{"compound": "Tl3PdSr2", "space_group": "#8", "system": "neutral Pd-site vacancy, in the palladium-rich limit", "method": "r2SCAN", "defect formation energy [eV]": 1.24}
{"compound": "Mg2SrO3", "space_group": "#71", "system": "neutral O-site vacancy, in the oxygen-rich limit", "method": "r2SCAN", "defect formation energy [eV]": 6.72}